Relaxed structures from a DFT study of Ga on Cd's site at the I2 stacking fault on (0001) in CdSe (P63mc)

They can include metastable forms, forms that only their symmetry keeps from distorting, and reference structures, such as a clean host or a free molecule. Many lattices were held, and may come from another functional. Learned potentials proposed many of the starting structures, and made any amorphous part.

A periodic cell with the fault and a point defect at one site (95 Cd, 1 Ga and 96 Se atoms, charge +1), relaxed in r2SCAN:
192
Lattice="13.0401 -7.5287 0 0 15.0574 0 -2.1733 -1.2548 28.355" pbc="T T T"
Cd 6.52 -3.765 0.001
Cd 10.866 -3.764 0.003
Cd 4.345 0.001 0.002
Cd 8.695 0.001 0
Cd 2.172 3.763 0.002
Cd 6.52 3.765 0.004
Cd 10.868 3.763 0.006
Cd -0.001 7.53 0.001
Cd 4.348 7.531 0
Cd 8.692 7.531 0.006
Cd 2.173 11.293 0.003
Se 6.522 -3.767 2.669
Se 10.864 -3.764 2.671
Se 0.002 0.001 2.663
Se 4.347 0 2.669
Se 8.694 0.001 2.666
Se 2.173 3.764 2.669
Se 6.521 3.765 2.67
Se 10.87 3.764 2.674
Se -0.001 7.532 2.669
Se 4.347 7.529 2.666
Se 8.695 7.532 2.674
Se 2.172 11.291 2.671
Cd 10.872 -6.274 3.547
Cd 4.347 -2.511 3.541
Cd 8.692 -2.506 3.547
Cd 2.172 1.254 3.542
Cd 6.521 1.254 3.541
Cd 10.864 1.254 3.549
Cd -0.001 5.021 3.541
Cd 4.347 5.021 3.541
Cd 8.696 5.02 3.543
Cd 2.175 8.781 3.547
Cd 6.518 8.781 3.549
Cd 0.003 12.553 3.547
Se 10.881 -6.276 6.22
Se 4.348 -2.512 6.213
Se 8.69 -2.498 6.22
Se 2.176 1.256 6.216
Se 6.52 1.256 6.215
Se 10.856 1.253 6.222
Se -0.001 5.021 6.213
Se 4.348 5.018 6.215
Se 8.697 5.021 6.215
Se 2.182 8.774 6.22
Se 6.514 8.774 6.222
Se 0.006 12.561 6.22
Cd 6.523 -3.77 7.077
Cd 10.862 -3.762 7.077
Cd 0.013 0.007 7.116
Cd 4.349 -0.001 7.075
Cd 8.683 0.007 7.115
Cd 2.174 3.766 7.075
Cd 6.522 3.765 7.075
Cd 10.875 3.767 7.077
Cd -0.003 7.533 7.077
Cd 4.348 7.516 7.115
Cd 8.701 7.533 7.077
Cd 2.174 11.287 7.077
Se 6.522 -3.783 9.751
Se 10.852 -3.755 9.751
Se 0.038 0.021 9.801
Se 4.349 -0.017 9.758
Se 8.66 0.02 9.799
Se 2.16 3.774 9.758
Se 6.537 3.773 9.758
Se 10.886 3.774 9.751
Se -0.014 7.539 9.751
Se 4.349 7.489 9.799
Se 8.712 7.539 9.751
Se 2.175 11.274 9.751
Cd 10.879 -6.26 10.628
Cd 4.349 -2.538 10.608
Cd 8.679 -2.507 10.627
Cd 2.219 1.281 10.629
Cd 6.479 1.28 10.63
Cd 10.858 1.269 10.627
Cd -0.023 5.034 10.609
Cd 4.349 4.97 10.629
Cd 8.72 5.033 10.608
Cd 2.169 8.768 10.627
Cd 6.529 8.767 10.627
Cd 0.02 12.55 10.628
Se 10.907 -6.255 13.298
Se 4.348 -2.528 13.278
Se 8.659 -2.486 13.297
Se 10.83 1.273 13.297
Se -0.014 5.028 13.278
Se 8.71 5.028 13.278
Se 2.177 8.742 13.297
Se 6.519 8.741 13.297
Se 0.036 12.572 13.298
Se 2.344 1.351 13.366
Se 6.353 1.352 13.366
Se 4.347 4.827 13.365
Cd 8.695 -5.019 14.165
Cd 2.216 -1.256 14.196
Cd 6.48 -1.256 14.196
Cd 10.847 -1.243 14.174
Cd 0.024 2.544 14.194
Ga 4.348 2.512 14.179
Cd 8.674 2.545 14.195
Cd 2.152 6.239 14.195
Cd 6.543 6.238 14.194
Cd 10.888 6.286 14.174
Cd 0 10.038 14.165
Cd 4.348 10.014 14.173
Se 4.345 2.509 16.632
Se 8.693 -5.02 16.824
Se 2.16 -1.25 16.839
Se 6.531 -1.251 16.839
Se 10.875 -1.26 16.829
Se -0.003 2.496 16.838
Se 8.694 2.495 16.838
Se 2.182 6.281 16.839
Se 6.508 6.281 16.838
Se 10.857 6.268 16.829
Se 0 10.038 16.824
Se 4.346 10.047 16.829
Cd 6.522 -3.771 17.729
Cd 10.859 -3.765 17.728
Cd -0.022 -0.012 17.741
Cd 4.345 -0.016 17.684
Cd 8.712 -0.014 17.741
Cd 2.157 3.772 17.685
Cd 6.535 3.773 17.685
Cd 10.872 3.763 17.728
Cd -0.004 7.534 17.729
Cd 8.695 7.534 17.728
Cd 4.345 7.551 17.741
Cd 2.17 11.287 17.728
Se 4.345 0.02 20.337
Se 2.19 3.753 20.337
Se 6.499 3.752 20.337
Se 6.519 -3.763 20.382
Se 10.868 -3.766 20.381
Se -0.004 -0.002 20.389
Se 8.694 -0.002 20.389
Se 10.862 3.763 20.381
Se 0.001 7.527 20.382
Se 4.345 7.53 20.389
Se 8.689 7.526 20.381
Se 2.173 11.295 20.381
Cd 8.693 -5.02 21.274
Cd 10.869 -1.257 21.276
Cd 2.182 -1.249 21.257
Cd 6.509 -1.249 21.258
Cd 0.009 2.514 21.258
Cd 4.344 2.508 21.286
Cd 8.681 2.515 21.258
Cd 2.173 6.261 21.258
Cd 6.518 6.261 21.258
Cd 10.861 6.271 21.277
Cd -0.001 10.038 21.274
Cd 4.346 10.042 21.277
Se 8.692 -5.02 23.93
Se 2.176 -1.253 23.916
Se 6.513 -1.253 23.917
Se 10.864 -1.255 23.932
Se 0.002 2.512 23.916
Se 4.345 2.509 23.932
Se 8.686 2.512 23.916
Se 2.171 6.268 23.917
Se 6.518 6.267 23.916
Se 10.865 6.274 23.932
Se -0.002 10.038 23.93
Se 4.345 10.037 23.932
Cd 6.518 -3.761 24.812
Cd 10.867 -3.766 24.813
Cd 0.003 0.002 24.806
Cd 4.344 -0.003 24.818
Cd 8.687 0.003 24.807
Cd 2.169 3.765 24.818
Cd 6.521 3.765 24.821
Cd 10.861 3.761 24.812
Cd 0.001 7.527 24.812
Cd 4.345 7.523 24.807
Cd 8.688 7.527 24.812
Cd 2.171 11.296 24.813
Se 6.52 -3.763 27.474
Se 10.867 -3.764 27.476
Se 0.001 0.001 27.469
Se 4.346 0.001 27.478
Se 8.693 0.002 27.471
Se 2.173 3.764 27.478
Se 6.521 3.766 27.481
Se 10.866 3.763 27.475
Se 0 7.529 27.474
Se 4.347 7.528 27.471
Se 8.691 7.529 27.475
Se 2.173 11.294 27.476
Cd -2.173 -1.254 28.35

A periodic cell with the fault and a point defect at one site (95 Cd, 1 Ga and 96 Se atoms, charge +1), relaxed in r2SCAN:
192
Lattice="13.0401 -7.5287 0 0 15.0574 0 -2.1733 -1.2548 28.355" pbc="T T T"
Cd 6.522 -3.764 0.002
Cd 10.871 -3.765 0.008
Cd 8.696 0.002 0.002
Cd 6.521 3.764 0.01
Cd 10.872 3.764 0.002
Cd 0.002 7.529 0.002
Cd 4.35 7.529 0.002
Cd 8.697 7.532 0.002
Cd 2.175 11.296 0.008
Se 6.516 -3.763 2.675
Se 10.872 -3.767 2.682
Se -0.006 -0.004 2.66
Se 4.356 -0.004 2.662
Se 8.692 0.005 2.675
Se 2.175 3.773 2.661
Se 6.518 3.762 2.683
Se 10.875 3.765 2.675
Se 0 7.523 2.675
Se 4.351 7.523 2.675
Se 8.699 7.534 2.675
Se 2.175 11.297 2.682
Cd 8.693 -2.508 3.533
Cd 2.175 1.255 3.483
Cd 10.869 1.255 3.544
Cd 8.698 5.021 3.533
Cd 2.175 8.781 3.533
Cd 6.522 8.784 3.544
Cd 10.873 -6.277 3.556
Cd 4.348 -2.505 3.555
Cd 6.517 1.252 3.556
Cd 0.006 5.016 3.555
Cd 4.344 5.016 3.556
Cd 0.002 12.553 3.556
Se 10.883 -6.286 6.238
Se 4.35 -2.491 6.237
Se 8.696 -2.51 6.208
Se 6.505 1.243 6.237
Se 2.174 1.254 6.166
Se 10.868 1.255 6.22
Se 0.019 5.012 6.237
Se 4.33 5.011 6.237
Se 8.694 5.018 6.207
Se 2.174 8.784 6.208
Se 6.521 8.783 6.22
Se -0.001 12.567 6.237
Cd 6.527 -3.764 7.087
Cd 10.867 -3.764 7.068
Cd 0.034 0.019 7.088
Cd 4.314 0.018 7.085
Cd 8.696 -0.005 7.087
Cd 2.174 3.726 7.086
Cd 6.522 3.765 7.068
Cd 10.863 3.765 7.087
Cd 0.004 7.532 7.087
Cd 4.344 7.532 7.087
Cd 8.693 7.523 7.087
Cd 2.174 11.291 7.069
Se 10.852 -3.757 9.741
Se 6.533 3.771 9.74
Se 2.173 11.276 9.741
Se 6.488 -3.739 9.757
Se 8.654 0.013 9.757
Se 0.168 0.097 9.823
Se 4.175 0.097 9.821
Se 2.172 3.568 9.821
Se 10.897 3.79 9.757
Se 0.006 7.488 9.757
Se 4.339 7.488 9.757
Se 8.731 7.541 9.757
Cd 8.675 -2.5 10.637
Ga 2.171 1.254 10.638
Cd 6.498 1.287 10.649
Cd 10.866 1.254 10.616
Cd 4.365 4.983 10.649
Cd 8.709 5.028 10.638
Cd 2.173 8.763 10.638
Cd 6.52 8.782 10.616
Cd 10.886 -6.24 10.65
Cd 4.307 -2.51 10.65
Cd -0.021 4.984 10.651
Cd 0.039 12.547 10.65
Se 2.171 1.253 13.087
Se 10.864 -6.29 13.294
Se 4.36 -2.503 13.294
Se 8.704 -2.516 13.292
Se 6.521 1.239 13.294
Se 10.866 1.255 13.277
Se 0.012 5.028 13.295
Se 4.333 5.028 13.294
Se 8.68 5.012 13.292
Se 2.173 8.797 13.292
Se 6.52 8.783 13.277
Se -0.016 12.554 13.294
Cd 2.172 -1.275 14.135
Cd -0.017 2.518 14.135
Cd 4.362 2.519 14.134
Cd 8.686 -5.023 14.182
Cd 6.542 -1.267 14.198
Cd 10.867 -1.247 14.182
Cd 8.699 2.504 14.182
Cd 2.172 6.3 14.198
Cd 6.518 6.281 14.182
Cd 10.842 6.26 14.198
Cd -0.008 10.035 14.182
Cd 4.354 10.034 14.182
Se 8.699 -5.027 16.834
Se 6.525 -1.259 16.844
Se 10.874 -1.257 16.834
Se 2.172 -1.229 16.786
Se 0.021 2.496 16.786
Se 4.323 2.496 16.785
Se 8.685 2.502 16.834
Se 2.172 6.281 16.844
Se 6.509 6.272 16.834
Se 10.859 6.27 16.845
Se -0.004 10.048 16.834
Se 4.348 10.047 16.834
Cd 6.528 -3.77 17.732
Cd 10.885 -3.776 17.703
Cd -0.005 -0.002 17.719
Cd 4.348 -0.002 17.718
Cd 8.701 -0.006 17.733
Cd 2.172 3.768 17.718
Cd 6.499 3.753 17.702
Cd 10.856 3.759 17.733
Cd -0.002 7.539 17.732
Cd 4.344 7.539 17.733
Cd 8.682 7.523 17.733
Cd 2.172 11.315 17.704
Se 6.523 -3.765 20.387
Se 10.874 -3.768 20.365
Se 0.002 0.001 20.374
Se 4.346 0.001 20.373
Se 8.696 -0.001 20.389
Se 2.173 3.763 20.373
Se 6.513 3.761 20.364
Se 10.864 3.763 20.388
Se 0.001 7.532 20.387
Se 4.347 7.532 20.389
Se 8.691 7.527 20.388
Se 2.174 11.301 20.365
Cd 8.701 -5.018 21.266
Cd 2.174 -1.253 21.268
Cd 6.519 -1.254 21.267
Cd 10.87 -1.261 21.267
Cd 0.002 2.51 21.268
Cd 4.346 2.509 21.267
Cd 8.685 2.511 21.268
Cd 2.174 6.273 21.267
Cd 6.517 6.266 21.268
Cd 10.868 6.275 21.267
Cd 0.005 10.044 21.266
Cd 4.343 10.045 21.268
Se 8.695 -5.017 23.928
Se 2.175 -1.254 23.929
Se 6.521 -1.255 23.93
Se 10.869 -1.255 23.93
Se 0.002 2.51 23.929
Se 4.349 2.51 23.927
Se 8.691 2.511 23.93
Se 2.174 6.274 23.93
Se 6.52 6.27 23.93
Se 10.869 6.275 23.929
Se 0.003 10.038 23.928
Se 4.348 10.04 23.93
Cd 6.521 -3.764 24.814
Cd 10.867 -3.764 24.812
Cd 0.001 0 24.811
Cd 4.349 0.002 24.81
Cd 8.694 0 24.811
Cd 2.176 3.765 24.81
Cd 6.52 3.764 24.82
Cd 10.868 3.763 24.807
Cd 0.001 7.529 24.814
Cd 4.348 7.529 24.811
Cd 8.693 7.53 24.807
Cd 2.174 11.293 24.812
Se 6.524 -3.764 27.483
Se 10.866 -3.763 27.478
Se 0.003 0 27.479
Se 4.352 0.003 27.477
Se 8.696 0 27.48
Se 2.18 3.766 27.477
Se 6.521 3.764 27.488
Se 10.87 3.761 27.475
Se 0.003 7.531 27.483
Se 4.349 7.53 27.48
Se 8.693 7.532 27.475
Se 2.175 11.291 27.478
Cd 2.18 -1.256 28.344
Cd 0.003 2.515 28.343
Cd 10.864 6.272 28.342

A periodic cell with the fault and a point defect at one site (95 Cd, 1 Ga and 96 Se atoms, charge +1), relaxed in r2SCAN:
192
Lattice="13.0401 -7.5287 0 0 15.0574 0 -2.1733 -1.2548 28.355" pbc="T T T"
Cd 4.35 -0.005 0.01
Cd 8.69 -0.001 0.005
Cd 2.174 3.764 0.01
Cd 10.871 3.763 0.002
Cd 0 7.521 0.001
Cd 4.348 7.521 0.005
Cd 8.698 7.528 0.002
Cd 13.038 7.524 0.012
Cd 6.516 11.292 0.001
Se 6.518 -3.763 2.663
Se 10.868 -3.765 2.659
Se 0 0 2.671
Se 4.347 0.001 2.669
Se 8.693 0.002 2.667
Se 2.175 3.764 2.669
Se 6.521 3.765 2.658
Se 10.87 3.765 2.664
Se 0 7.527 2.663
Se 4.348 7.527 2.667
Se 8.695 7.531 2.664
Se 2.173 11.295 2.66
Cd 10.866 -6.271 3.549
Cd 4.345 -2.51 3.545
Cd 8.694 -2.511 3.542
Cd 6.52 1.259 3.548
Cd 10.869 1.256 3.544
Cd -0.001 5.019 3.544
Cd 4.35 5.018 3.548
Cd 8.694 5.02 3.539
Cd 2.172 8.785 3.543
Cd 6.521 8.786 3.545
Cd 0.002 12.546 3.55
Cd 2.174 1.255 3.551
Se 10.868 -6.268 6.217
Se 4.346 -2.504 6.211
Se 8.693 -2.509 6.21
Se 2.176 1.26 6.218
Se 6.52 1.264 6.215
Se 10.874 1.26 6.212
Se 0.002 5.021 6.211
Se 4.352 5.02 6.215
Se 8.698 5.025 6.207
Se 2.171 8.789 6.211
Se 6.525 8.793 6.212
Se 0.003 12.551 6.217
Cd 6.516 -3.756 7.093
Cd 10.869 -3.757 7.091
Cd 0.001 0.004 7.086
Cd 4.35 0.003 7.091
Cd 8.696 0.004 7.073
Cd 2.175 3.771 7.091
Cd 6.53 3.774 7.095
Cd 10.866 3.769 7.089
Cd 0.003 7.527 7.093
Cd 4.349 7.535 7.073
Cd 8.694 7.531 7.089
Cd 2.177 11.297 7.092
Se 8.696 0.006 9.743
Se 4.349 7.535 9.744
Se 10.866 -3.755 9.764
Se 6.504 -3.748 9.766
Se 0.001 0.005 9.761
Se 4.352 0.005 9.764
Se 2.176 3.773 9.765
Se 6.539 3.78 9.767
Se 10.866 3.767 9.763
Se 0.002 7.514 9.766
Se 8.691 7.534 9.763
Se 2.177 11.295 9.765
Cd 10.865 -6.267 10.615
Cd 8.686 -2.498 10.617
Cd 2.177 1.262 10.616
Cd 6.529 1.266 10.616
Cd 10.87 1.252 10.616
Cd 4.356 5.03 10.616
Cd 2.175 8.779 10.617
Cd 6.514 8.796 10.616
Cd 0.001 12.55 10.615
Cd 4.334 -2.496 10.66
Cd 0.001 5.009 10.659
Cd 8.708 5.033 10.658
Se 10.852 -6.263 13.298
Se 4.311 -2.486 13.342
Se 8.676 -2.494 13.29
Se 10.866 1.237 13.289
Se 2.188 1.267 13.299
Se 6.54 1.268 13.289
Se 0 4.981 13.341
Se 4.365 5.034 13.289
Se 8.729 5.043 13.34
Se 2.176 8.765 13.29
Se 6.501 8.797 13.289
Se 0 12.534 13.298
Cd 8.668 -5 14.145
Cd 4.373 2.528 14.146
Cd 0.001 10.011 14.145
Cd 10.86 -1.268 14.173
Cd 2.129 -1.226 14.176
Cd 6.508 -1.236 14.172
Cd 0 2.462 14.176
Cd 8.713 2.515 14.172
Cd 2.181 6.259 14.172
Cd 6.532 6.293 14.172
Cd 10.91 6.302 14.174
Cd 4.329 10.044 14.173
Se 8.673 -5.01 16.815
Se 10.869 -1.302 16.842
Se 6.479 -1.236 16.842
Se 4.364 2.519 16.815
Se 8.73 2.533 16.841
Se 2.17 6.227 16.842
Se 6.559 6.292 16.841
Se -0.001 10.014 16.815
Se 4.308 10.062 16.842
Se 2.003 -1.16 16.913
Se -0.002 2.311 16.913
Se 11.032 6.368 16.911
Cd 6.498 -3.753 17.719
Cd 10.839 -3.806 17.743
Ga -0.004 -0.005 17.734
Cd 4.325 0.04 17.743
Cd 8.693 -0.001 17.709
Cd 2.197 3.722 17.742
Cd 6.54 3.775 17.719
Cd 10.913 3.759 17.743
Cd -0.001 7.501 17.72
Cd 4.346 7.527 17.708
Cd 8.713 7.57 17.743
Cd 2.125 11.288 17.744
Se 0.002 -0.005 20.188
Se 6.518 -3.768 20.377
Se 10.857 -3.77 20.389
Se 4.351 0.005 20.388
Se 8.694 -0.004 20.37
Se 2.183 3.759 20.388
Se 6.522 3.762 20.376
Se 10.873 3.753 20.388
Se 0 7.522 20.377
Se 4.347 7.524 20.37
Se 8.69 7.533 20.388
Se 2.168 11.28 20.389
Cd 2.19 -1.269 21.232
Cd 0.001 2.521 21.231
Cd 10.854 6.262 21.231
Cd 8.681 -5.016 21.291
Cd 6.531 -1.264 21.273
Cd 10.865 -1.248 21.274
Cd 4.36 2.513 21.291
Cd 8.685 2.499 21.273
Cd 2.174 6.281 21.273
Cd 6.51 6.265 21.273
Cd 0 10.018 21.291
Cd 4.357 10.027 21.274
Se 8.691 -5.024 23.938
Se 6.518 -1.26 23.927
Se 10.867 -1.262 23.927
Se 2.155 -1.25 23.884
Se 0 2.483 23.883
Se 4.348 2.505 23.937
Se 8.695 2.506 23.927
Se 2.172 6.267 23.926
Se 6.522 6.269 23.926
Se 10.886 6.28 23.883
Se -0.001 10.03 23.938
Se 4.345 10.034 23.927
Cd 6.515 -3.767 24.824
Cd 10.877 -3.776 24.802
Cd 0.001 -0.005 24.834
Cd 4.337 -0.012 24.803
Cd 8.693 -0.005 24.819
Cd 2.162 3.753 24.802
Cd 6.524 3.761 24.823
Cd 10.866 3.772 24.802
Cd -0.001 7.518 24.824
Cd 4.346 7.523 24.819
Cd 8.704 7.516 24.802
Cd 2.173 11.299 24.803
Se 6.521 -3.767 27.479
Se 10.872 -3.771 27.461
Se 0 -0.003 27.479
Se 4.343 -0.007 27.462
Se 8.693 -0.003 27.476
Se 2.168 3.759 27.461
Se 6.52 3.761 27.478
Se 10.867 3.768 27.461
Se 0.001 7.526 27.479
Se 4.347 7.525 27.475
Se 8.699 7.522 27.461
Se 2.173 11.296 27.462
Cd 4.341 2.503 28.349
Cd 8.699 -5.026 28.351
Cd 0 10.041 28.351

A periodic cell with the fault and a point defect at one site (95 Cd, 1 Ga and 96 Se atoms, charge +1), relaxed in r2SCAN:
192
Lattice="13.0401 -7.5287 0 0 15.0574 0 -2.1733 -1.2548 28.355" pbc="T T T"
Cd 6.53 -3.771 0.007
Cd 10.858 -3.757 0.022
Cd 8.705 -0.003 0.007
Cd 6.535 3.771 0.022
Cd 10.862 3.757 0.007
Cd 0 7.538 0.007
Cd 4.352 7.538 0.007
Cd 8.686 7.526 0.007
Cd 2.176 11.28 0.023
Se 0.022 0.012 2.617
Se 4.33 0.012 2.616
Se 2.176 3.743 2.616
Se 6.52 -3.763 2.661
Se 10.867 -3.763 2.67
Se 8.694 0.002 2.66
Se 6.524 3.766 2.67
Se 10.871 3.766 2.661
Se 0.002 7.527 2.661
Se 4.349 7.527 2.66
Se 8.697 7.53 2.661
Se 2.175 11.292 2.67
Cd 10.879 -6.279 3.536
Cd 4.349 -2.497 3.537
Cd 6.512 1.25 3.536
Cd 0.012 5.014 3.537
Cd 4.339 5.014 3.536
Cd 0.002 12.561 3.537
Cd 8.691 -2.506 3.556
Cd 2.176 1.256 3.568
Cd 10.869 1.255 3.554
Cd 8.7 5.022 3.556
Cd 2.176 8.779 3.556
Cd 6.522 8.784 3.554
Se 10.874 -6.275 6.196
Se 4.35 -2.502 6.196
Se 8.696 -2.507 6.211
Se 2.176 1.257 6.214
Se 6.518 1.253 6.195
Se 10.868 1.256 6.21
Se 0.008 5.019 6.196
Se 4.343 5.019 6.195
Se 8.695 5.02 6.212
Se 2.176 8.786 6.211
Se 6.522 8.785 6.21
Se 0.002 12.556 6.196
Cd 6.519 -3.761 7.091
Cd 10.874 -3.765 7.085
Cd 0 0.001 7.1
Cd 4.352 0 7.099
Cd 8.692 0.004 7.094
Cd 2.176 3.77 7.099
Cd 6.516 3.763 7.084
Cd 10.872 3.768 7.091
Cd 0.002 7.527 7.091
Cd 4.349 7.527 7.095
Cd 8.699 7.533 7.091
Cd 2.176 11.3 7.085
Se 10.867 -3.762 9.749
Se 6.517 3.764 9.748
Se 2.174 11.294 9.749
Se 6.52 -3.763 9.753
Se 0 0.001 9.759
Se 4.347 0.001 9.759
Se 8.692 0.003 9.757
Se 2.173 3.767 9.759
Se 10.868 3.765 9.754
Se -0.001 7.53 9.753
Se 4.347 7.528 9.757
Se 8.693 7.531 9.754
Cd 10.865 -6.27 10.632
Cd 4.346 -2.511 10.632
Cd 8.693 -2.509 10.632
Cd 2.174 1.257 10.635
Cd 6.52 1.259 10.638
Cd 10.867 1.256 10.634
Cd -0.003 5.022 10.632
Cd 4.348 5.019 10.638
Cd 8.691 5.019 10.626
Cd 2.172 8.785 10.632
Cd 6.52 8.785 10.634
Cd 0.001 12.546 10.632
Se 10.865 -6.272 13.298
Se 4.35 -2.512 13.297
Se 8.691 -2.511 13.3
Se 2.174 1.256 13.3
Se 6.519 1.258 13.304
Se 10.869 1.254 13.302
Se -0.001 5.025 13.297
Se 4.349 5.018 13.304
Se 8.688 5.017 13.292
Se 2.17 8.783 13.3
Se 6.52 8.787 13.302
Se 0 12.547 13.298
Cd 8.694 -5.019 14.182
Cd 2.177 -1.257 14.163
Cd 6.519 -1.252 14.176
Cd 10.863 -1.256 14.176
Cd -0.001 2.515 14.163
Cd 4.345 2.509 14.185
Cd 8.696 2.51 14.176
Cd 2.175 6.273 14.176
Cd 6.521 6.278 14.176
Cd 10.861 6.271 14.16
Cd -0.001 10.04 14.182
Cd 4.343 10.037 14.176
Se 2.178 -1.26 16.835
Se 6.515 -1.251 16.848
Se 10.862 -1.262 16.848
Se -0.002 2.516 16.835
Se 8.698 2.509 16.848
Se 2.174 6.267 16.847
Se 6.522 6.278 16.848
Se 10.858 6.269 16.832
Se 4.339 10.038 16.848
Se 8.695 -5.022 16.855
Se 4.341 2.506 16.857
Se -0.002 10.041 16.856
Cd 6.515 -3.764 17.708
Cd 10.869 -3.769 17.731
Cd -0.002 -0.002 17.66
Cd 4.34 -0.004 17.731
Cd 8.692 -0.001 17.72
Cd 2.166 3.76 17.731
Cd 6.521 3.765 17.709
Cd 10.865 3.769 17.731
Cd -0.002 7.524 17.708
Cd 4.345 7.527 17.72
Cd 8.697 7.525 17.73
Cd 2.171 11.297 17.731
Se -0.001 -0.002 20.344
Se 6.518 -3.765 20.382
Se 10.885 -3.773 20.412
Se 4.33 -0.014 20.413
Se 8.693 -0.001 20.396
Se 2.154 3.755 20.412
Se 6.521 3.764 20.383
Se 10.863 3.783 20.412
Se -0.001 7.526 20.382
Se 4.346 7.527 20.396
Se 8.709 7.515 20.412
Se 2.176 11.311 20.412
Cd 8.69 -5.02 21.238
Cd 4.348 2.509 21.238
Cd -0.001 10.034 21.238
Cd 6.521 -1.261 21.264
Cd 10.869 -1.253 21.264
Cd 2.14 -1.237 21.264
Cd -0.001 2.47 21.263
Cd 8.689 2.509 21.264
Cd 2.17 6.276 21.264
Cd 6.518 6.268 21.264
Cd 10.899 6.291 21.265
Cd 4.35 10.037 21.264
Se 8.677 -5.01 23.909
Se 10.874 -1.299 23.934
Se 6.48 -1.24 23.934
Se 4.365 2.519 23.909
Se 8.728 2.536 23.934
Se 2.168 6.23 23.934
Se 6.561 6.289 23.934
Se 0.001 10.017 23.909
Se 4.313 10.064 23.934
Se 2.003 -1.157 23.999
Se 0.001 2.312 23.999
Se 11.037 6.371 24
Cd 6.503 -3.755 24.814
Cd 10.844 -3.805 24.828
Ga 0 -0.001 24.817
Cd 4.326 0.039 24.828
Cd 8.694 -0.001 24.795
Cd 2.198 3.725 24.828
Cd 6.538 3.773 24.814
Cd 10.913 3.761 24.829
Cd 0.001 7.507 24.814
Cd 4.348 7.528 24.795
Cd 8.715 7.568 24.829
Cd 2.129 11.291 24.829
Se 0.002 0 27.271
Se 6.52 -3.763 27.47
Se 10.86 -3.766 27.474
Se 4.352 0.009 27.474
Se 8.696 0 27.457
Se 2.185 3.763 27.474
Se 6.525 3.766 27.47
Se 10.875 3.758 27.475
Se 0.002 7.526 27.47
Se 4.349 7.529 27.457
Se 8.693 7.537 27.475
Se 2.17 11.287 27.475
Cd 2.19 -1.262 28.319
Cd 0.003 2.526 28.319
Cd 10.856 6.266 28.32
